When an isolated slab with 6 metal-atom layers built from bulk ferroelectric Pca21 HfO2 in the (101) orientation (polar axis c, with 3 H2O taken up on each face and 1 × (H⁺ taken off on the positive face and H⁺ added on the negative face) per 36 Å² cell) is calculated with r²SCAN+rVV10 (remark: not checked against measurements; sensitive to the arrangement of H; the k-mesh can miss a band edge), the ionisation energy (polarization's positive face) is 5.46 eV, the ionisation energy (polarization's negative face) is 5.65 eV, the electron affinity (polarization's positive face) is 0.91 eV, the electron affinity (polarization's negative face) is 1.10 eV and the calculated band gap (counting any surface states) is 4.55 eV.